Si (Fd-3m), Pt dopant on the Si lattice site at the Shockley partial with 30° between its line and Burgers vector, Burgers vector 1/6⟨112⟩, line along ⟨110⟩, glide plane (111), core structure: glide set, with its core atoms paired along the line, one defect per 15.4 Å of line; r2SCAN (remark: this method missed its lab check); E_b to the dislocation (E_b > 0 attractive), E_F − E_VBM = 0.14 eV: 0.95 eV; E_b to the dislocation (E_b > 0 attractive), E_F − E_VBM = 0.73 eV: 1.22 eV
SiC (P6_3mc), substitutional Sn on the Si site at the C core of the basal 30° Shockley partial dislocation, 4H polytype, Burgers vector 1/3⟨1-100⟩, line along ⟨11-20⟩, glide plane (0001), core structure: glide set, with its core atoms paired along the line, one defect per 12.3 Å of line; HSE06 on r2SCAN geometries (remark: the same calculation in r2SCAN missed its lab check in Si); E_b to the dislocation (q = 0, E_b > 0 attractive): 0.78 eV
GaN (P6_3mc), Li_i at the ⟨c⟩ screw threading dislocation core, screw dislocation, b = [0001], line parallel to b, lowest-energy core configuration found, 1 defect per 10.4 Å of dislocation length; r2SCAN (remark: this method missed its lab check in Si); E_b to the dislocation (E_b > 0 attractive), E_F − E_VBM = 1.02 eV: 1.01 eV; E_b to the dislocation (E_b > 0 attractive), E_F − E_VBM = 2.25 eV: 2.16 eV
Mo (Im-3m), interstitial F at the ⟨100⟩ edge dislocation, Burgers vector ⟨100⟩, line along ⟨011⟩, glide plane (011), one defect per 8.9 Å of line; PBEsol (remark: the same calculation in r2SCAN missed its lab check in other metals); binding energy to the dislocation (positive = attractive): 3.99 eV
W (Im-3m), substitutional P on the W site at the 1/2⟨111⟩ edge dislocation, 1/2⟨111⟩(110) slip system, dislocation line along ⟨112⟩, one defect every 7.7 Å along the dislocation; PBEsol (remark: the same calculation in r2SCAN missed its lab check); binding energy to the dislocation (positive = attractive): 1.96 eV
GaAs (F-43m), As-site S at the 90° Ga-core Shockley partial, Burgers vector 1/6⟨112⟩, line along ⟨110⟩, glide plane (111), core structure: glide set, with the double-period reconstruction, one defect per 16.0 Å of line; HSE06 on r2SCAN geometries (remark: the same calculation in r2SCAN missed its lab check in Si; includes the potential of a charged line, which depends on the cell); E_b to the dislocation (q = +1, E_b > 0 attractive): 0.61 eV
Cu (Fm-3m), substitutional Ti on the Cu site at the 1/2⟨110⟩ edge dislocation, 1/2⟨110⟩(111) slip system, dislocation line along ⟨112⟩, one defect every 8.7 Å along the dislocation; PBEsol (remark: the same calculation in r2SCAN missed its lab check); binding energy to the dislocation (positive = attractive): 0.23 eV
Ir (Fm-3m), chlorine interstitial at the 60-degree dislocation with a 1/2⟨110⟩ Burgers vector, 1/2⟨110⟩(111) slip system, dislocation line along ⟨110⟩, one defect every 8.1 Å along the dislocation; r2SCAN on PBEsol geometries (remark: this method missed its lab check in other metals); binding energy to the dislocation (positive = attractive): 5.94 eV